Calculated properties

MnO2 (Pnnm, no. 58) was studied in r2SCAN+U, where its ΔH_f equals -1.81 eV atom⁻¹. In the lab, MnO2 (pyrolusite, P42/mnm) shows a formation enthalpy of -520.03 kJ/mol (298 K).